BAs (space group P63/mmc, no. 194), sheet, N = 2 layers by rev-vdW-DF2 → electron affinity 4.8 eV
Sr3GaN3(0001) surface (space group P63/m, no. 176), d_slab = 5.4 Å by PBEsol → electron affinity 2.6 eV
wurtzite AlN(11-20) surface (space group P63mc, no. 186), d_slab = 6.2 Å by PBEsol → electron affinity 3.1 eV; vs measured: AlN (P63mc): electron affinity 1.9 eV
r-BN (space group R3m), sheet, 1 layer by rev-vdW-DF2 → electron affinity 1.7 eV; vs measured: BN (cubic, F-43m): electron affinity -0.3 eV